[optB86b-vdW] ZnAlPS, (11-20) film, about 13 Å thick (on the ordered crystal's own axes), with Sb for the outermost P: E_vac − E_CBM = 4.05 eV
[vdW-DF3-opt1] (001)-oriented Sc2TiO5 surface in Cmcm, No. 63, film thickness 15.0 Å: E_vac − E_CBM = 4.21 eV